First-principles data

Crystal; Space group; Functional; Result
Nb2Pt5Rh5; C2/m, No. 12; r2SCAN meta-GGA; "n(Nb 4d) per atom summed over filled states 4.0; occupied Nb 4d band center relative to the Fermi level -3.53 eV; n(Rh 4d) per atom summed over filled states 8.2; occupied Rh 4d band center relative to the Fermi level -2.76 eV; n(Pt 5d) per atom summed over filled states 8.8; occupied Pt 5d band center relative to the Fermi level -3.94 eV"
cristobalite-like GeSe2; I-42d; r2SCAN+rVV10; "n(Ge 4s) per atom summed over filled states 1.3; band center ε_4s − E_VBM of occupied Ge states -9.53 eV; n(Ge 4p) per atom summed over filled states 2.3; n(Se 4p) per atom summed over filled states 4.3; band center ε_4p − E_VBM of occupied Se states -2.29 eV"
CuGa2Se3Cl; Cm; r2SCAN+rVV10; "n(Cu 3d) per atom summed over filled states 9.8; band center ε_3d − E_VBM of occupied Cu states -1.73 eV; n(Ga 4s) per atom summed over filled states 1.0; band center ε_4s − E_VBM of occupied Ga states -8.10 eV; n(Ga 4p) per atom summed over filled states 1.6; n(Se 4p) per atom summed over filled states 4.5"
LiO6SbSr3; R-3c, No. 167; r2SCAN meta-GGA; "n(Sb 5s) per atom summed over filled states 0.7; band center ε_5s − E_VBM of occupied Sb states -6.98 eV; n(Sb 5p) per atom summed over filled states 1.1; band center ε_5p − E_VBM of occupied Sb states -3.76 eV; n(O 2p) per atom summed over filled states 5.2; band center ε_2p − E_VBM of occupied O states -1.52 eV"
CaSc2S3; P-3m1; r2SCAN meta-GGA; "n(Sc 3d) per atom summed over filled states 1.9; n(S 3p) per atom summed over filled states 5.0; occupied S 3p band center relative to the Fermi level -5.20 eV"
La2YCo2; C2/c; r2SCAN meta-GGA; "n(La 5d) per atom summed over filled states 2.4; occupied La 5d band center relative to the Fermi level -1.73 eV; n(La 4f) per atom summed over filled states 0.2; occupied La 4f band center relative to the Fermi level -1.46 eV; n(Y 4d) per atom summed over filled states 2.0; occupied Y 4d band center relative to the Fermi level -1.38 eV"
Fe3Li6MnO24P6; P1, No. 1; r2SCAN+U; "n(Mn 3d) per atom summed over filled states 4.9; band center ε_3d − E_VBM of occupied Mn states -3.48 eV; n(Fe 3d) per atom summed over filled states 5.6; band center ε_3d − E_VBM of occupied Fe states -6.20 eV; n(P 3p) per atom summed over filled states 1.0; band center ε_3p − E_VBM of occupied P states -5.55 eV"
AlIn3Pt2Sc2; Cm, No. 8; r2SCAN meta-GGA; "n(Sc 3d) per atom summed over filled states 1.7; occupied Sc 3d band center relative to the Fermi level -1.96 eV; n(Pt 5d) per atom summed over filled states 9.0; occupied Pt 5d band center relative to the Fermi level -3.81 eV; n(In 5s) per atom summed over filled states 1.1; occupied In 5s band center relative to the Fermi level -6.25 eV"
C5HN9O4; P21/c, No. 14; r2SCAN+rVV10; "n(C 2p) per atom summed over filled states 2.2; band center ε_2p − E_VBM of occupied C states -5.24 eV; n(H 1s) per atom summed over filled states 0.4; band center ε_1s − E_VBM of occupied H states -7.51 eV; n(O 2p) per atom summed over filled states 4.3; band center ε_2p − E_VBM of occupied O states -3.48 eV"
Hf2MnRu; P4/mmm; r2SCAN meta-GGA; "n(Hf 5d) per atom summed over filled states 3.0; occupied Hf 5d band center relative to the Fermi level -2.53 eV; n(Mn 3d) per atom summed over filled states 5.8; occupied Mn 3d band center relative to the Fermi level -2.19 eV; n(Ru 4d) per atom summed over filled states 7.4; occupied Ru 4d band center relative to the Fermi level -2.78 eV"
AgMg3Sr4; P4/mmm, No. 123; r2SCAN meta-GGA; "n(Ag 4d) per atom summed over filled states 9.9; occupied Ag 4d band center relative to the Fermi level -4.73 eV"
La4SSe3; Cmmm, No. 65; r2SCAN+rVV10; "n(La 5d) per atom summed over filled states 2.1; n(La 4f) per atom summed over filled states 0.2; occupied La 4f band center relative to the Fermi level -2.32 eV; n(Se 4p) per atom summed over filled states 4.4; occupied Se 4p band center relative to the Fermi level -4.40 eV; n(S 3p) per atom summed over filled states 4.4"
β-platinum dioxide; -; r2SCAN meta-GGA; "n(Pt 5d) per atom summed over filled states 7.6; band center ε_5d − E_VBM of occupied Pt states -4.22 eV; n(O 2p) per atom summed over filled states 4.9; band center ε_2p − E_VBM of occupied O states -4.61 eV"
GaHf3Pt12; P4/mmm, No. 123; r2SCAN meta-GGA; "n(Ga 4p) per atom summed over filled states 2.1; occupied Ga 4p band center relative to the Fermi level -4.95 eV"
Ga4In2Sn3; C2/m, No. 12; r2SCAN meta-GGA; "n(Ga 4p) per atom summed over filled states 2.0; occupied Ga 4p band center relative to the Fermi level -3.83 eV; n(Sn 5s) per atom summed over filled states 1.5; occupied Sn 5s band center relative to the Fermi level -6.68 eV; n(Sn 5p) per atom summed over filled states 2.3; occupied Sn 5p band center relative to the Fermi level -3.06 eV"
Cr2Am(P2O7)2; P-1; r2SCAN+U; "n(Cr 3d) per atom summed over filled states 4.0; band center ε_3d − E_VBM of occupied Cr states -5.24 eV; n(Am 6d) per atom summed over filled states 0.7; band center ε_6d − E_VBM of occupied Am states -7.03 eV; n(Am 5f) per atom summed over filled states 6.9; band center ε_5f − E_VBM of occupied Am states -0.20 eV"
SrPd2Ge; Pmmn; r2SCAN meta-GGA; "n(Pd 4d) per atom summed over filled states 9.4; occupied Pd 4d band center relative to the Fermi level -3.36 eV; n(Ge 4s) per atom summed over filled states 1.5; occupied Ge 4s band center relative to the Fermi level -9.07 eV; n(Ge 4p) per atom summed over filled states 3.2; occupied Ge 4p band center relative to the Fermi level -3.21 eV"
Ir9Ta2Zr; P4/mmm, No. 123; r2SCAN meta-GGA; "n(Zr 4d) per atom summed over filled states 3.1; occupied Zr 4d band center relative to the Fermi level -3.37 eV; n(Ta 5d) per atom summed over filled states 3.9; occupied Ta 5d band center relative to the Fermi level -3.75 eV; n(Ir 5d) per atom summed over filled states 7.9; occupied Ir 5d band center relative to the Fermi level -3.39 eV"
CaP2Sn2; P63/mmc, No. 194; r2SCAN+rVV10; "n(Sn 5s) per atom summed over filled states 1.7; band center ε_5s − E_VBM of occupied Sn states -6.39 eV; n(Sn 5p) per atom summed over filled states 2.0; n(P 3p) per atom summed over filled states 4.1; band center ε_3p − E_VBM of occupied P states -3.29 eV"
H5NiSr2; I4mm, No. 107; r2SCAN meta-GGA; "n(Ni 3d) per atom summed over filled states 8.9; band center ε_3d − E_VBM of occupied Ni states -2.40 eV; n(H 1s) per atom summed over filled states 1.5; band center ε_1s − E_VBM of occupied H states -4.50 eV"
Al3Rh4Sc; P4/mmm, No. 123; r2SCAN meta-GGA; "n(Sc 3d) per atom summed over filled states 1.8; occupied Sc 3d band center relative to the Fermi level -3.36 eV; n(Rh 4d) per atom summed over filled states 8.5; occupied Rh 4d band center relative to the Fermi level -3.35 eV; n(Al 3p) per atom summed over filled states 2.1; occupied Al 3p band center relative to the Fermi level -4.30 eV"
Ce3Ge6Pd20; Fm-3m, No. 225; r2SCAN meta-GGA; "n(Ce 5d) per atom summed over filled states 2.0; occupied Ce 5d band center relative to the Fermi level -3.04 eV; n(Ce 4f) per atom summed over filled states 1.2; occupied Ce 4f band center relative to the Fermi level -0.52 eV; n(Pd 4d) per atom summed over filled states 9.3; occupied Pd 4d band center relative to the Fermi level -3.12 eV"
GdLa3O; Pm-3m, No. 221; r2SCAN+rVV10; "n(La 5d) per atom summed over filled states 2.1; occupied La 5d band center relative to the Fermi level -1.25 eV; n(La 4f) per atom summed over filled states 0.1; occupied La 4f band center relative to the Fermi level -1.74 eV; n(Gd 5d) per atom summed over filled states 2.0; occupied Gd 5d band center relative to the Fermi level -0.92 eV"
Ba3FeO9Sb2; C2/m, No. 12; r2SCAN+U; "n(Sb 5p) per atom summed over filled states 1.1; occupied Sb 5p band center relative to the Fermi level -6.21 eV; n(O 2p) per atom summed over filled states 5.2; occupied O 2p band center relative to the Fermi level -3.60 eV"